formula & space group & functional & surface energy [J/m²] \\
\hline
(10-1)-oriented monoclinic Sb5Se surface & Cm & r2SCAN meta-GGA & 0.21 \\